- dicalcium cuprate (Ca$_{2}$CuO$_{3}$) (Immm, #71), (100) slab, 6.5 Å thick: HSEsol (remark: doubtful: it includes the strain energy of another functional's geometry) surface energy per unit area 1.44 J/m2
- TiV2Ir (Ama2), (110) surface, 9.8 Å film: HSE06 work function Φ 4.06 eV
- Ba1 P1 Pd1 (P2$_{1}$3, #198), neutral V$_\text{P}$ center, vs. pure elements, 24 atoms/cell: HSE06 (remark: doubtful: it includes the strain energy of another functional's geometry) defect formation enthalpy ΔH$_{f}$ 2.47 eV
- Cs2 Ni1 P2 S6 (P2$_{1}$/c, #14), neutral S$_\text{P}$ center, 44 atoms per supercell: HSE06 calculated largest spacing between adjacent energy levels near the Fermi level 1.803 eV, calculated energy gap between occupied and unoccupied states 1.803 eV, net magnetic moment of the simulation cell (spin only) 7 μ_B, highest spin moment of any atom 1.585 μ_B
- H4 Mg1 Sr1 (Cmc2$_{1}$, #36), Ba$_\text{Sr}$ center, 1 out of 8: r2SCAN calculated largest spacing between adjacent energy levels near the Fermi level 3.145 eV, calculated energy gap between occupied and unoccupied states 3.145 eV
- Ba3 Ir1 O6, (010) thin film, ~12 Å thick, indexed on the ordered crystal's axes, outermost O replaced by S: HSE06 (remark: doubtful) electron affinity 4.32 eV
- As1 Ge1 P1 Zn1 (Cc, #9), Se$_\text{P}$ center, 1 out of 8: r2SCAN unit-cell parameter a 7.909 Å, lattice parameter b 7.914 Å, cell parameter along the c axis 6.797 Å, average distance from the impurity site to the 4 nearest atoms 2.531 Å, relative variation of the volume per atom 2.216 %
- Ga4SeS3 (C2/m): PET-OMat-S+D3(BJ) (machine-learned potential) bulk modulus 34 GPa
- (100) Cu1 F3 Tl1 surface (I4/mcm, #140), 5.9 Å thick: r2SCAN mean nearest-neighbor separation 2.028 Å, distance between the top and bottom atomic planes of the slab 5.203 Å, smallest interatomic separation 1.817 Å
- Ba2 Co1 N1 Na1 (P4/mmm, #123): r2SCAN density of states within about 0.4 eV of the Fermi energy 0.523 states/eV per atom
- SrCaSiO4 (P21/m), Sb substituting for Si, 1 in 4: GW (G0W0 from r²SCAN) calculated energy gap between occupied and unoccupied states 2.876 eV
- (100) In4 S3 Se3 surface (C2, #5), 19.6 Å thick: PBEsol E$_{vac}$ − E$_{VBM}$ 5.89 eV
- (110) Nb5 S2 surface (I4/mmm, #139), 4.7 Å thick: HSE06 density of states within about 0.2 eV of the Fermi energy 0.605 states/eV per atom
- Br6 Tl2 Zr1 (R$\bar{3}$, #148), free-standing 2D crystal, 1-layer: HSE06 calculated direct gap E$_{g}$,dir 3.789 eV
- Cd2 Se1 Te7 Zn6 (Pmm2, #25): r2SCAN energy at which optical absorption first reaches 10 per micrometre 2.616 eV, R(589 nm) 26.48 %, index of refraction n for 589 nm light 3.114, index of refraction n for 193 nm light 1.825
- (001) Al8 Co1 Cu2 surface (C2/m, #12), 14.9 Å thick: r2SCAN mean nearest-neighbor separation 2.433 Å, distance between the top and bottom atomic planes of the slab 14.02 Å, smallest interatomic separation 2.297 Å